Calculated properties

an O vacancy with added H near the interface of amorphous Al2O3 on amorphous SiO2, 1.2 Å into the amorphous Al2O3 from interface 1 | r2SCAN (remark: one site in one model; a metastable level in HSE06; the glass itself may hold the carrier; the same calculation in HSE06 missed its lab check) | (+1/0) charge transition level above the a-Al$_2$O$_3$ VBM 4.13 eV